DFT results

With DFT (PBEsol), we obtain for orthorhombic FeCoB in Fmmm (under biaxial strain of +1.6% in the (100) plane, other dimensions fixed) (remark: doubtful) a strain energy of 8.675 meV per atom.

With PET-OMat-S (machine-learned potential), we obtain for rhombohedral Ni₃PSn₂Cl in R3m (+1% [112̄0] uniaxial strain) a strain energy of 0.354 meV per atom and an applied uniaxial stress (σ > 0 for tension) of 0.664 GPa.